{"formula": "AlP3Si", "sg": "Pnma", "xc": "DFT-r2SCAN", "first-step gravimetric O2 capacity [%]": 16.2}
{"formula": "In2SeSn", "sg": "I-42d", "xc": "r2SCAN+rVV10", "first-step gravimetric O2 capacity [%]": 5.6}